First-principles data

SrPbTi6O14 (Pm) by LDA (remark: doubtful: it includes the strain energy of another functional's geometry) -> alloy formation enthalpy from the P21/m parent compounds PbTi3O7 and SrTi3O7 -1.154 meV atom⁻¹